Simulation summary

1. Br2NaO4Sb3 (#38): r2SCAN+rVV10 lattice thermal conductivity in its best direction at 300 K by the Boltzmann equation in r2SCAN 3.59 W/(m K)
2. Ag2CuTaTe4 (#111): r2SCAN+rVV10 lattice thermal conductivity in its best direction at 300 K by the Boltzmann equation in r2SCAN 3.39 W/(m K)